First-principles data

## Hf2VTiN4 (space group Pmm2)
SevenNet-0 (machine-learned potential) results
remark: without LO-TO splitting
highest optical phonon frequency at Γ: 497 cm-1

## RbMgBiBr6 (space group P312, no. 149)
DFT-PBEsol results
remark: without LO-TO splitting
highest optical phonon frequency at Γ: 241 cm-1

## NiAuSn (space group I4/mmm, no. 139), -1.5% axial strain in the [100] direction
DFT-r2SCAN results
remark: without LO-TO splitting
highest optical phonon frequency at Γ: 200 cm-1

## V2WGe2Si4 (space group C222, no. 21)
DFT-PBEsol results
remark: without LO-TO splitting
highest optical phonon frequency at Γ: 447 cm-1